First-principles data

formula  system  functional  remark  result
bare Rh(111)  reaction Hf(NMe2)4 → C8H23HfN4* + H* (by C-H scission; Hf(NMe2)4 = tetrakis(dimethylamido)hafnium), 0.99 nm² cell  optB88-vdW//r²SCAN+rVV10  r2SCAN+rVV10 missed its lab check on barriers; crowded by its periodic images; its electronic state is in doubt; r2SCAN+rVV10's magnetism here may be an artefact  reaction barrier from the adsorbed state 0.53 eV; E_TS − E(separated reactants) -2.80 eV
Ru (0001), bare  reaction C2H5S* → C2H4 + SH* at a full inhibitor layer of diethyl sulfide (bound by Et2S → C2H5S* + C2H5*; 2.5 per nm²), 1.57 nm² cell  optB88-vdW//r²SCAN+rVV10  r2SCAN+rVV10 missed its lab check on layers' densities and losses; the reference surface relaxed to a lower form  activation energy barrier 1.39 eV; ΔE_r (products adsorbed on the surface) 1.15 eV; overall reaction energy to the desorbed, non-interacting products 1.49 eV; reaction energy for desorption of the gaseous product 0.34 eV
germanium (100) surface, 2×1 dimer reconstruction, with one hydrogen atom on each dimer atom  reaction Ge-H* + AsH3 → Ge-AsH2* + H2, 1.28 nm² cell  HSE06-D3(BJ)//r²SCAN+rVV10  r2SCAN+rVV10 missed its lab check on barriers; a lower path may exist  reaction barrier from the adsorbed state 1.98 eV; E_TS − E(separated reactants) 1.62 eV
a-HfO2 (6.7 OH/nm²)  reaction [C4H9S]* + Y(MeCp)3 → MeCp* + [C4H9S]Y(MeCp)2 (Y(MeCp)3 = tris(methylcyclopentadienyl)yttrium) at a full inhibitor layer of butanethiol (bound by BuSH + OH* → C4H9S* + H2O; 3.3 per nm²), 1.19 nm² cell  HSE06-D3(BJ)//r²SCAN+rVV10  not checked against measurements; crowded by its periodic images; from a constrained structure, not a true saddle; one patch of a glass that a learned potential made  reaction barrier from the adsorbed state 1.35 eV
4H-SiC(0001) surface with one OH group bonded to each topmost Si  reaction O-H* + Hf(NEtMe)4 → O-Hf(NEtMe)3* + HNEtMe (Hf(NEtMe)4 = tetrakis(ethylmethylamido)hafnium), 1.80 nm² cell  r²SCAN+rVV10  this method missed its lab check on barriers; on the hexagonally stacked one of this polytype's two terraces  reaction barrier from the adsorbed state 0.16 eV; E_TS − E(separated reactants) -0.66 eV
(2×1)-reconstructed Si0.5Ge0.5(100) with each dimer atom capped by one Cl  reaction Cl* + SiH3Cl → H* + SiH2Cl2, 1.22 nm² cell  optB88-vdW//r²SCAN+rVV10  r2SCAN+rVV10 missed its lab check on barriers; one random arrangement of the alloy  reaction barrier from the adsorbed state 1.37 eV; E_TS − E(separated reactants) 1.10 eV
hydroxylated monoclinic ZrO2(-111), with 4.5 bridging OH per nm², carrying the product of O-H* + MoO2(acac)2 → O-MoO2(acac)* + Hacac  reaction MoO2(acac)* + H2 → (MoO2(acac)·H2)* (with its H-H bond parted), 1.33 nm² cell  optB88-vdW//r²SCAN+rVV10  not checked against measurements; a lower path may exist  reaction barrier from the adsorbed state 1.90 eV; E_TS − E(separated reactants) 1.73 eV
a-Al2O3 (7.2 OH/nm²)  reaction C7H5O2* + H* → PhCOOH at a full inhibitor layer of benzoic acid (bound by PhCOOH + OH* → C7H5O2* + H2O; 4.5 per nm²), 1.11 nm² cell  rev-vdW-DF2//r²SCAN+rVV10  r2SCAN+rVV10 missed its lab check on layers' densities and losses; one patch of a glass that a learned potential made; the saddle may be that of another motion; the slab has a lower form  activation energy barrier 1.22 eV
O-terminated TiN(111) with 1 ML O on the sites of the next N layer and H on 1/3 of the O atoms  reaction Ru(cymene)(chd) → C16H21Ru* + H* (by C-H scission; Ru(cymene)(chd) = (1,3-cyclohexadiene)(p-cymene)ruthenium), 0.93 nm² cell  rev-vdW-DF2//r²SCAN+rVV10  r2SCAN+rVV10 missed its lab check on barriers; crowded by its periodic images  reaction barrier from the adsorbed state 2.92 eV; E_TS − E(separated reactants) 1.74 eV
bare Cu(111)  reaction Rh(acac)3 → Rh(acac)2* + acac* (Rh(acac)3 = tris(acetylacetonato)rhodium), 1.48 nm² cell  rev-vdW-DF2//r²SCAN+rVV10  r2SCAN+rVV10 missed its lab check on barriers; a lower, reacted state exists  reaction barrier from the adsorbed state 0.98 eV
W (110), bare  reaction MoCl5 → MoCl5* (between the inhibitors) at a full inhibitor layer of pinacolborane (bound by HBpin → BC6H12O2* + ½ H2; 2.7 per nm²), 1.48 nm² cell  optB88-vdW//r²SCAN+rVV10  not checked against measurements; the adsorbed precursor is ionized, so this holds only at about one per cell; the inhibitors move aside, over an unknown barrier; the top may be a constrained point on the way into the layer  reaction barrier from the adsorbed state 1.30 eV
Pt (111), bare  reaction C4H10O3P* → C4H9O3P + H* at a full inhibitor layer of butylphosphonic acid (bound by BuPO3H2 → PC4H10O3* + ½ H2; 4.8 per nm²), 1.67 nm² cell  r²SCAN+rVV10  this method missed its lab check on layers' densities and losses; the reference surface relaxed to a lower form  activation energy barrier 0.86 eV; ΔE_r (products adsorbed on the surface) 0.50 eV
a-SiO2 (4.1 OH/nm²)  reaction O-[C3H9Si]* + Cu(dmap)2 → O-Cu(dmap)* + [C3H9Si]dmap (Cu(dmap)2 = bis(1-dimethylamino-2-propoxo)copper) at a full inhibitor layer of (dimethylamino)trimethylsilane (bound by SiMe3(NMe2) + H* → SiC3H9* + C2H7N; 2.8 per nm²), 1.45 nm² cell  HSE06-D3(BJ)//r²SCAN+rVV10  not checked against measurements; an unconfirmed saddle; crowded by its periodic images; one patch of a glass that a learned potential made; the slab has a lower form  reaction barrier from the adsorbed state 2.51 eV
amorphous Ta2O5 with 4.7 OH per nm², carrying the product of O-H* + Mo(NMe2)4 → O-Mo(NMe2)3* + HNMe2 (with further changes of bonds)  reaction Mo(NMe2)2(NMe2·H)* + H2 → MoH(NMe2)(NMe2·H)* + HNMe2, 1.27 nm² cell  ωB97M-V//r²SCAN+rVV10  not checked against measurements; one patch of a glass that a learned potential made; the precursor's own reaction is doubtful; the slab has a lower form  reaction barrier from the adsorbed state 1.19 eV; E_TS − E(separated reactants) 1.03 eV; ΔE, separated reactants → adsorbed products -0.20 eV; reaction energy including product desorption, relative to the separated reactants 0.63 eV; reaction energy for desorption of the gaseous product 0.83 eV
NH2/H-terminated Si(100)-(2×1) (one of each per dimer, all NH2 on the same side of the dimer row)  reaction N-H* + MoOCl4 → N-MoOCl3* + HCl, 1.18 nm² cell  optB88-vdW//r²SCAN+rVV10  r2SCAN+rVV10 missed its lab check on barriers; an electron probably moves on adsorption; the path was followed in a higher electronic state  reaction barrier from the adsorbed state 0.68 eV
uncovered cubic TaN(100) in a distorted form  reaction SiMe3(NMe2) → SiMe3* + NMe2* (SiMe3(NMe2) = (dimethylamino)trimethylsilane), 1.54 nm² cell  r²SCAN+rVV10  this method missed its lab check on barriers; a structure isn't fully relaxed; the ideal slab's distortion is peculiar to this cell; the saddle may be that of another motion  reaction barrier from the adsorbed state 0.38 eV; E_TS − E(separated reactants) -1.06 eV
Mo (110), bare  reaction C8H17S* → C8H17* + S* at a full inhibitor layer of 1-octanethiol (bound by OctSH → C8H17S* + ½ H2; 5.9 per nm²), 1.54 nm² cell  r²SCAN+rVV10  this method missed its lab check on layers' densities and losses  activation energy barrier 0.73 eV
Ta (110), bare  reaction SiMe3(NMe2) → C5H14NSi* + H* (by C-H scission; SiMe3(NMe2) = (dimethylamino)trimethylsilane), 1.23 nm² cell  RPBE//r²SCAN+rVV10  r2SCAN+rVV10 missed its lab check on barriers  reaction barrier from the adsorbed state 0.63 eV; E_TS − E(separated reactants) 1.01 eV
a-InGaZnO4 (6.9 OH/nm²)  reaction O-H* + Hf(MeCp)2Me(OMe) → O-Hf(MeCp)2(OMe)* + CH4 (Hf(MeCp)2Me(OMe) = methoxo(methyl)bis(methylcyclopentadienyl)hafnium), 1.16 nm² cell  rev-vdW-DF2//r²SCAN+rVV10  r2SCAN+rVV10 missed its lab check on barriers; one patch of a glass that a learned potential made; the slab has a lower form  reaction barrier from the adsorbed state 0.58 eV; E_TS − E(separated reactants) -0.78 eV
amorphous Si3N4 slab terminated by F (4.3 per nm²) and NH (4.3 per nm²)  reaction Ru(EtCp)2 → Ru(EtCp)* + EtCp* (opening one of the surface's Si-N bonds; Ru(EtCp)2 = bis(ethylcyclopentadienyl)ruthenium), 1.16 nm² cell  optB88-vdW//r²SCAN+rVV10  r2SCAN+rVV10 missed its lab check on barriers; crowded by its periodic images; its edge-sharing tetrahedra may be unusually reactive; one patch of a glass that a learned potential made; the slab has a lower form  reaction barrier from the adsorbed state 2.78 eV
GaN(0001) with 3/4 ML OH and 1/4 ML H2O on the top-layer Ga atoms  reaction MoCl5 → MoCl5* (in which the surface's O-H bond parts), 1.05 nm² cell  HSE06-D3(BJ)//r²SCAN+rVV10  r2SCAN+rVV10 missed its lab check on barriers; a lower, reacted state exists; from a constrained structure, not a true saddle; includes a surface proton's move; the polar slab has an unscreened field; the slab has a lower form  reaction barrier from the adsorbed state 1.63 eV
model native oxide of W: a-WO3, 4.1 OH nm⁻²  reaction Si(nPr)(OMe)3 → Si(nPr)(OMe)2* + OMe* (Si(nPr)(OMe)3 = trimethoxy(propyl)silane), 1.46 nm² cell  optB88-vdW//r²SCAN+rVV10  r2SCAN+rVV10 missed its lab check on barriers; a higher saddle may lie on the way; an unconfirmed saddle; one patch of a glass that a learned potential made  reaction barrier from the adsorbed state 1.05 eV; E_TS − E(separated reactants) -0.36 eV
disordered RuO2 layer on Ru(0001), with 3.8 OH per nm² (a model of ruthenium's native oxide)  reaction O-H* + Mo(NMe2)4 → O-Mo(NMe2)3* + HNMe2 (Mo(NMe2)4 = tetrakis(dimethylamido)molybdenum), 1.57 nm² cell  optB88-vdW//r²SCAN+rVV10  r2SCAN+rVV10 missed its lab check on barriers; a lower path may exist; includes a change of the surface's moments; includes a rearrangement of the surface; its electronic state is in doubt; one patch of a glass that a learned potential made  reaction barrier from the adsorbed state -0.13 eV
hydroxylated hexagonal La2O3(0001) slab with a surface OH concentration of 10.0 nm⁻²  reaction O-H* + Hf(NMe2)4 → O-Hf(NMe2)3* + HNMe2 (Hf(NMe2)4 = tetrakis(dimethylamido)hafnium), 1.20 nm² cell  ωB97M-V//r²SCAN+rVV10  r2SCAN+rVV10 missed its lab check on barriers; a lower path may exist; includes a rearrangement of the surface; other bonds change too; the slab has a lower form; the surface has many forms, and lower ones may exist  reaction barrier from the adsorbed state 0.50 eV
Cu2O(100) with 5.6 bridging OH per nm² (a model of copper's native oxide), carrying the product of O-H* + Ru(dmpd)2 → O-Ru(dmpd)* + Hdmpd  reaction Ru(dmpd)* + H2 → RuH* + Hdmpd, 1.43 nm² cell  r²SCAN+rVV10  not checked against measurements; a bond of the adsorbed molecule is much longer than in the gas; a spin crossing wasn't calculated; the precursor's own reaction is doubtful; the reference surface relaxed to a lower form  reaction barrier from the adsorbed state 0.16 eV